Calculated properties

compound  space group  case  method  remark  result
ordered HfSe$_{0.75}$Te$_{1.25}$  -  atomically thin sheet, biaxial in-plane strain ε = +0.75%  r2SCAN  -  calculated minimum direct energy gap 0.324 eV
ordered InSbS$_{0.5}$Te$_{2.5}$  -  atomically thin sheet, constrained to the Bi$_2$Sb$_2$STe$_5$ lattice  PBEsol  -  average nearest-neighbour interatomic distance 2.852 Å; distance between the outermost atomic planes 6.873 Å; mean distance between the indium site and the 6 closest atoms 2.913 Å
Fe$_3$Ga$_3$Mn$_2$  Pmmm  -  rMS-RPBEl  -  density of states within about 0.2 eV of the Fermi energy 0.527 states/eV per atom; degree of spin polarisation around E$_F$ -23.65 %; largest single-site spin moment (m$_{max}$) 2.978 Bohr magnetons
CrMoRu6  P-6m2  +3% uniaxial strain along [11-20]  r2SCAN  -  density of states within about 0.2 eV of the Fermi energy 1.055 states/eV per atom; strain energy 14.63 meV atom⁻¹; uniaxial normal stress (compression negative) 10.89 GPa
BaCrO$_6$P  P312  -  HSE06  -  calculated band gap 2.04 eV
Mg4Sn3GeAs8  P1  -  r2SCAN  -  CBM effective mass 0.10 mₑ
Ba$_2$CeO$_6$Sn  Fm$\bar{3}$m  -  HISS  -  calculated band gap 5.20 eV
Ta8Te3  R-3m  -  vdW-DF-cx  doubtful: it includes the strain energy of another functional's geometry  E$_f$ 0.39 eV atom⁻¹
Au$_3$V  Pm$\bar{3}$m  -  PBEsol  -  V/N 16.6 Å³ per atom
AlCd$_3$Ni$_4$  I4/mmm  -  MACE-MPA-0 (machine-learned potential)  -  C$_{44}$ 67.29 GPa; Hill-averaged Poisson ratio 0.367; polycrystalline P-wave velocity 4.356 km/s; transverse acoustic velocity v$_T$ in polycrystalline form 1.994 km/s; θ$_D$ from elastic constants 273.9 K
N$_2$NiOSr$_3$  P4/mmm  +1.5% biaxial strain in (001), no Poisson relaxation  PBEsol  -  calculated band gap 0.28 eV
Co$_2$Fe$_9$Pt  P4/mmm  -  optPBE-vdW  doubtful: it includes the strain energy of another functional's geometry  E$_f$ -0.02 eV atom⁻¹
Zr6N  P-31m  -0.5% uniaxial strain along [11-20]  r2SCAN  -  density of states within about 0.2 eV of the Fermi energy 0.774 states/eV per atom; strain energy 0.289 meV atom⁻¹; uniaxial normal stress (compression negative) -0.781 GPa
HfS$_2$ (hafnium disulfide)  R$\bar{3}$m  -  DD-PBE0  -  calculated minimum direct energy gap 2.583 eV
AlB$_5$N$_6$  P3m1  pressurized to 9 GPa  PBEsol  -  total (electronic + ionic) dielectric constant 7.9
Hf$_2$In$_2$O$_7$  C2/m  -  HSE06  -  V/N 15.1 Å³ per atom